Calculated properties

r2SCAN run on MgZnSe2 (space group Cm) (remark: doubtful: it includes the strain energy of another functional's geometry) finished: formation energy from the elements = -1.14 eV atom⁻¹